Simulation summary

| compound | symmetry | system | method | result | expt. |
|---|---|---|---|---|---|
| HfTiO4 (hafnium titanate) | Pnc2, No. 30 | - | HSE12 | computed largest energy gap near the Fermi level 5.385 eV; computed highest occupied to lowest unoccupied eigenvalue gap 5.385 eV | HfTiO4 (orthorhombic, Pbcn): optical gap = 3.42 eV (film, annealed, indirect allowed transition, XPS Hf:Ti 0.38:0.62, optical absorption) |
| Nb2Mo3Si10 (001) | Fmmm, No. 69 | 11.4 Å slab | r2SCAN | surface formation energy 2.0 J/m² | - |
| Zr8N2O (010) | C2/m, No. 12 | 11.5 Å slab | HSE06 | N(E) within ~0.2 eV of EF 0.496 states/eV per atom | - |
| Nb2MoSi | P42/mmc, No. 131 | - | r2SCAN | elastic stiffness c33 424.6 GPa; elastic stiffness c44 105.0 GPa; Poisson's ratio (Hill) 0.268; vL (polycrystal) 6.763 km/s; aggregate shear-wave velocity VS 3.808 km/s; ΘD (elastic) 502.4 K | - |